{"formula": "strontium superoxide", "sg": "C2/c", "case": "+1.2% [100]/[010] shear strain", "xc": "r2SCAN", "average nearest-neighbor distance ⟨d_NN⟩ [Å]": 1.583, "minimum distance from Sr to its nearest neighbors [Å]": 2.569, "maximum distance from Sr to its first-shell neighbors [Å]": 2.961}
{"formula": "CrB-type niobium monoboride", "case": "uniaxially strained by +2% along [100], zero transverse strain", "xc": "r2SCAN", "average nearest-neighbor distance ⟨d_NN⟩ [Å]": 2.157, "minimum distance from Nb to its nearest neighbors [Å]": 2.430, "maximum distance from Nb to its first-shell neighbors [Å]": 2.594}
{"formula": "Zn5MgSe2Te4", "sg": "P3m1", "case": "keeping the MgCd5Se2Te4 lattice", "xc": "PBEsol", "average nearest-neighbor distance ⟨d_NN⟩ [Å]": 2.688, "average of the 4 shortest interatomic distances from the Zn site [Å]": 2.718}
{"formula": "GaTa4GeC2", "sg": "P-6m2", "case": "keeping the V4GaGeC2 lattice", "xc": "r2SCAN", "average nearest-neighbor distance ⟨d_NN⟩ [Å]": 2.205, "average of the 3 shortest interatomic distances from the Ta site [Å]": 2.088}